Simulation summary

- Al3NbPt2 (Pmc21), substitutional Ga impurity at the Pt site (Ga_Pt) (11-fold site), 1 in 8: SCAN mean density of states in a window of roughly ±0.4 eV centred on E_F 0.428 states/eV per atom
- Mg2ZnO3 (Immm), (001) surface, 13.5 Å film: PBEsol E_vac − E_CBM 2.9 eV
- LaY2 (P-6m2), substitutional Ca impurity at the Y site (Ca_Y) (next to 12 Y), 25% Ca: PBE+SOC mean density of states in a window of roughly ±0.4 eV centred on E_F 1.679 states/eV per atom
- Te (Pm-3m), (001)-oriented surface, 9.6 Å film: LDA (remark: doubtful: it includes the strain energy of another functional's geometry) E_surf 0.3 J m-2
- TiVO4 (I-4m2): rSCAN magnetic moment per atom 0.2 μB per atom
- CsRbI2 (R-3m), (11-20) surface, 5.4 Å film: PBE computed lowest direct bandgap 3.714 eV
- AlB2Ga2N5 (Imm2), substitutional C impurity at the N site (C_N) (next to 2 B), 1 in 25: HSE06 computed widest band gap in the vicinity of the Fermi level 2.111 eV, computed energy separation between the highest filled and lowest empty states 1.784 eV, total magnetic moment per cell 1 μB, largest atomic spin magnetic moment 0.300 μB
- Co4Ni8PdPt (P2/m): r2SCAN magnetic moment per atom 1.0 μB per atom
- Al2CoPt (Pmc21): PBE mean density of states in a window of roughly ±0.2 eV centred on E_F 0.594 states/eV per atom
- graphite (C) (P63/mmc), neutral C self-interstitial (C_i), 48-atom cell: r²SCAN+rVV10 computed energy separation between the highest filled and lowest empty states 0.000 eV
- InS (C2/m), free-standing 2D crystal, 1 layer: PBEsol+D3(BJ) E_vac − E_CBM 3.8 eV
- SnF4 (I4/mmm), sheet, 2 layers: LDA ionization potential (IP) 11.0 eV